At the DFT (r2SCAN) level, orthorhombic Ta2O3F3 (space group Pmna) (remark: the magnetic order is undecided) shows a maximum local moment m_max of 0.15 Bohr magnetons, a magnetic polarization J of 0.00 T, a magnitude of the spin polarisation of the Fermi-level density of states of 0.00 % and an energy gain of the FM state over the most stable alternative spin configuration of -10.5 meV per magnetic atom.